| Formula | Case | Method | Remark | Result |
|---|---|---|---|---|
| hydroxylated monoclinic HfO2(001), with 7.6 bridging OH per nm² | reaction O-AlMe(OiPr)* + H2O → O-Al(OH)(OiPr)* + CH4 (co-reactant's ligand exchange; following O-H* + AlMe2(OiPr) → O-AlMe(OiPr)* + CH4; the grafted Al is bonded to two O and one OH of the surface), 1.06 nm² cell | HSE06-D3(BJ)//r²SCAN+rVV10 | - | calculated energy gap of the unreacted thin slab including surface states 5.29 eV; vacuum-aligned highest occupied eigenvalue of the initial slab -7.13 eV; vacuum-referenced LUMO level of the slab prior to the reaction -1.83 eV; calculated energy gap of the reacted thin slab including surface states once any gaseous product has left 5.77 eV; energy of the slab's highest occupied state with respect to vacuum after reaction and desorption of any gaseous byproduct -7.52 eV; position of the reacted slab's lowest empty electronic state relative to E_vac after release of any product gas -1.75 eV |
| α-cristobalite SiO2(101) slab with 4.9 single Si–OH groups per square nanometer of surface | reaction Mg-O-H* + InMe3 → Mg-O-InMe2* + CH4 (next cycle's ligand exchange; following O-H* + MgCp2 → O-Mg(C5H5)* + CpH and then O-Mg(C5H5)* + H2O → O-Mg(OH)* + CpH; the grafted Mg is bonded to two O and one OH of the surface), 1.63 nm² cell | HSE06-D3(BJ)//r²SCAN+rVV10 | the reference surface relaxed to a lower form; the starting fragment isn't quite the equation's | calculated energy gap of the unreacted thin slab including surface states 6.62 eV; vacuum-aligned highest occupied eigenvalue of the initial slab -7.90 eV; vacuum-referenced LUMO level of the slab prior to the reaction -1.29 eV; calculated HOMO–LUMO gap of the thin slab at the TS (including surface states) 5.73 eV; calculated energy gap of the reacted thin slab including surface states once any gaseous product has left 5.67 eV; energy of the slab's highest occupied state with respect to vacuum after reaction and desorption of any gaseous byproduct -6.91 eV |
| a-Si3N4 slab carrying 4.3 F and 4.3 NH per nm² of surface | etch step (*N)3SiF + CF4(g) → (*N)2SiF2 + *N(CF3) (CF4 breaking the Si-N back bond), at the Si that starts bonded to F at 1.58, N at 1.73, N at 1.77 and N at 1.80 Å, whose 1.73 Å bond breaks, 1.16 nm² cell | HSE06-D3(BJ)//r²SCAN+rVV10 | a structure isn't fully relaxed; its electronic state is in doubt; one patch of a glass that a learned potential made; one site of one small amorphous model; the surface is metastable, as it has a lower form | calculated HOMO–LUMO gap of the thin slab at the transition state, including surface states 1.13 eV |
| clean monoclinic ZrO2(001) surface | etch step *ZrF3 + HF(g) → *ZrF3-F + H (on 1 F) (HF splitting its H-F bond; once the site has reacted with 3 HF), 1.07 nm² cell | HSE06-D3(BJ)//r²SCAN+rVV10 | the surface is metastable, as it has a lower form | calculated E_gap (thin slab, incl. surface states, before reaction) 5.07 eV; pre-reaction highest occupied energy level of the slab with respect to vacuum -7.99 eV; E_LUMO − E_vac of the slab before reaction -2.92 eV; calculated HOMO–LUMO gap of the thin slab at the transition state, including surface states 5.06 eV |
| Al0.5Ga0.5N(0001) surface, elsewhere covered by H | reaction NH2* + H* → NH3(g) (recombinative desorption) at two neighbouring top atoms (Ga-NH2 and Ga-H), H on three top atoms in four, 1.02 nm² cell | HSE06-D3(BJ)//r²SCAN+rVV10 | its k-points omit Γ, so the gap may be too wide; one random arrangement of the alloy; the surface rearranged as it relaxed | calculated HOMO–LUMO gap of the thin slab at the TS (including surface states) 2.33 eV; calculated energy gap of the reacted thin slab including surface states once any gaseous product has left 1.98 eV; energy of the slab's highest occupied state with respect to vacuum after reaction and desorption of any gaseous byproduct -5.88 eV; position of the reacted slab's lowest empty electronic state relative to E_vac after release of any product gas -3.90 eV |
| (100)-oriented Si0.5Ge0.5 with a 2×1 surface whose dimer atoms each carry one H | etch step F2(g) → F (on a further Ge and a further Si) + F (on the site's own Si), with the surface's Ge-Si parted (the first reaction of F2 near the Si-Ge dimer bond of (*GeH)(*Si)2SiH), at a site with one Si that starts bonded to H at 1.49, Si at 2.35, Si at 2.36 and Ge at 2.46 Å, 1.22 nm² cell | HSE06-D3(BJ)//r²SCAN+rVV10 | its k-points omit Γ, so the gap may be too wide; one random arrangement of the alloy | calculated E_gap (thin slab, incl. surface states, before reaction) 2.07 eV; pre-reaction highest occupied energy level of the slab with respect to vacuum -5.26 eV; E_LUMO − E_vac of the slab before reaction -3.19 eV; calculated band gap of the thin slab with adsorbed products, including surface states 1.52 eV |
| amorphous Si2N2O with 1.7 NH2, 3.4 OH and 3.4 NH per nm² | reaction NH2* + MeOH → OMe* + NH3 (surface group's replacement), 1.18 nm² cell | HSE06-D3(BJ)//r²SCAN+rVV10 | its edge-sharing tetrahedra may be unusually reactive; one patch of a glass that a learned potential made | calculated energy gap of the reacted thin slab including surface states once any gaseous product has left 5.26 eV; energy of the slab's highest occupied state with respect to vacuum after reaction and desorption of any gaseous byproduct -6.28 eV; position of the reacted slab's lowest empty electronic state relative to E_vac after release of any product gas -1.02 eV |
| uncovered GaN (10-10) crystal face | etch step ClF3(g) → ClF (on 1 N) + 2 F (each on 1 Ga) (ClF3 breaking its Cl-F bond), 0.99 nm² cell | HSE06-D3(BJ)//r²SCAN+rVV10 | - | calculated E_gap (thin slab, incl. surface states, before reaction) 2.82 eV; pre-reaction highest occupied energy level of the slab with respect to vacuum -6.32 eV; E_LUMO − E_vac of the slab before reaction -3.50 eV |
| Si(110), with one H on each top Si atom | etch step (*Si)(*SiH)2Si• + HBr(g) → (*Si)(*SiH)2SiBr + H(g) (the dangling bond taking Br from HBr), 1.25 nm² cell | HSE06-D3(BJ)//r²SCAN+rVV10 | its k-points omit Γ, so the gap may be too wide | calculated E_gap (thin slab, incl. surface states, before reaction) 1.57 eV; pre-reaction highest occupied energy level of the slab with respect to vacuum -5.28 eV; E_LUMO − E_vac of the slab before reaction -3.71 eV; calculated thin-slab E_gap incl. surface states after reaction and desorption of any volatile product 2.51 eV; slab HOMO energy vs. vacuum after reaction, with any gas-phase product removed -5.71 eV; bottom of the slab's unoccupied states relative to vacuum at the end of the step, with any evolved gas removed -3.20 eV |
| H-terminated Si(001)-(2×1) slab with both in-plane lattice constants changed by −3.0% | neutral Al atom on Si's site, 2.22 nm² cell | HSE06-D3(BJ)//r²SCAN+rVV10 | its electronic state is in doubt; its k-points omit Γ, so the gap may be too wide | calculated gap of the thin slab with its surface states (with Al in the third atomic layer (under a dimer row)) 0.35 eV; highest occupied level of the slab (with Al in the third atomic layer (under a dimer row), relative to vacuum) -5.20 eV; lowest unoccupied level of the slab (with Al in the third atomic layer (under a dimer row), relative to vacuum) -4.85 eV; calculated gap of the thin slab with its surface states (with Al in the fourth atomic layer (between the dimer rows)) 0.22 eV; highest occupied level of the slab (with Al in the fourth atomic layer (between the dimer rows), relative to vacuum) -5.03 eV; lowest unoccupied level of the slab (with Al in the fourth atomic layer (between the dimer rows), relative to vacuum) -4.81 eV |
| Ge(111):H (1 H per top Ge) | etch step (*Ge)SiH2(OH) + HF(g) + H2O(g) → *GeH + H2O(g) + SiH2F(OH)(g) (HF breaking the last Si-Ge back bond, with H2O as the proton's relay), 1.25 nm² cell | HSE06-D3(BJ)//r²SCAN+rVV10 | its k-points omit Γ, so the gap may be too wide | calculated E_gap (thin slab, incl. surface states, before reaction) 1.82 eV; pre-reaction highest occupied energy level of the slab with respect to vacuum -5.03 eV; E_LUMO − E_vac of the slab before reaction -3.21 eV; calculated thin-slab E_gap incl. surface states after reaction and desorption of any volatile product 1.82 eV; slab HOMO energy vs. vacuum after reaction, with any gas-phase product removed -4.87 eV; bottom of the slab's unoccupied states relative to vacuum at the end of the step, with any evolved gas removed -3.05 eV |
| 4H-SiC(0001), with one H on each top Si atom | reaction Si-H* + ZnEt2 → Si-ZnEt* + C2H6 (ligand exchange on a hydrogen-ended surface), 0.98 nm² cell | HSE06-D3(BJ)//r²SCAN+rVV10 | on the hexagonally stacked one of this polytype's two terraces | calculated energy gap of the unreacted thin slab including surface states 3.44 eV; vacuum-aligned highest occupied eigenvalue of the initial slab -6.52 eV; vacuum-referenced LUMO level of the slab prior to the reaction -3.07 eV; calculated HOMO–LUMO gap of the thin slab at the TS (including surface states) 2.57 eV; calculated energy gap of the reacted thin slab including surface states once any gaseous product has left 3.20 eV; energy of the slab's highest occupied state with respect to vacuum after reaction and desorption of any gaseous byproduct -6.20 eV |
| bare hexagonal La2O3(0001) | etch step HCl(g) → Cl (on 2 La) + H (on 1 O), with the surface's La-O formed (HCl splitting its H-Cl bond, starting over La and O), 1.20 nm² cell | HSE06-D3(BJ)//r²SCAN+rVV10 | - | calculated E_gap (thin slab, incl. surface states, before reaction) 5.38 eV; pre-reaction highest occupied energy level of the slab with respect to vacuum -6.45 eV; E_LUMO − E_vac of the slab before reaction -1.07 eV; calculated band gap of the thin slab with adsorbed products, including surface states 5.21 eV |